First-principles data

crystal  space group  method  volume [A^3/atom]
Ti₄CsGe₄Te₄  Cmmm  r²SCAN  26
KSbTe  P21/m  r2SCAN+rVV10  38